Computed values

GaAlN2 (Pca21), (100) surface, 8.2 Å film by DFT (r2SCAN) -> mean nearest-neighbour distance 1.835 Å, distance between the top and bottom atomic planes of the slab 6.292 Å, closest atom–atom distance 1.761 Å